Calculated properties

1. chalcopyrite copper gallium telluride, +0.75% [001] uniaxial strain: PBEsol calculated smallest direct gap 0.342 eV; vs lab value: unstrained CuGaTe2 (chalcopyrite, I-42d): band gap = 1.23 eV